DFT results

Q: What does HSE06+D3(BJ) give for C20H28Br2O4 (P21/c) (remark: doubtful: the cell isn't fully relaxed)?
A: The formation energy is -0.25 eV/atom.